Within DFT-PBE, trigonal Al<sub>3</sub>As<sub>2</sub>Sb (P3m1) is found to have a calculated widest gap near the Fermi level of 0.747 eV and a calculated gap between filled and empty levels of 0.747 eV.

Substitutional chromium on the tungsten site (Cr<sub>W</sub>) in rhombohedral C<sub>2</sub>SiW (R3m) (site fraction 1/7) was studied in DFT-PBE, where its density of states within about 0.4 eV of the Fermi level equals 0.414 states/eV per atom, its spin polarisation near the Fermi level equals 8.13 % and its net spin moment of the cell equals 1.66 μB.

Within DFT-PBEsol, substitutional germanium on the silicon site (Ge<sub>Si</sub>) in orthorhombic LaPt<sub>3</sub>Si (Pmm2) (site fraction 1/6) (remark: doubtful: it relaxed to a cell whose proportions differ from the given one's by over 8%) is found to have a density of states within about 0.4 eV of the Fermi level of 0.488 states/eV per atom.

A (0 0 1)-oriented surface of monoclinic AlTi (C2/m) (film thickness 4.3 Å) was studied in DFT-PBEsol, where its density of states within about 0.2 eV of the Fermi level equals 1.448 states/eV per atom.